crystal; symmetry; theory; result
rhombohedral BaSrNiZn; R3m, No. 160; r2SCAN+rVV10; "interband ε2 at 0.5 eV 81; interband ε2 at 0.75 eV 36; interband ε2 at 1 eV 21; interband ε2 at 1.25 eV 22; interband ε2 at 1.5 eV 20; interband ε2 at 2 eV 12"
rhombohedral Sc4Pd2Ga; R-3m, No. 166; r²SCAN; "Vzz(Pd) -0.41 ×10²¹ V/m²; (Vxx − Vyy)/Vzz at the Pd site 0.00; Pd quadrupolar coupling constant CQ (absolute value) 6.60 MHz; highest nuclear quadrupole resonance frequency of palladium 1.98 MHz; Vzz(Ga) -1.55 ×10²¹ V/m²; (Vxx − Vyy)/Vzz at the Ga site 0.00"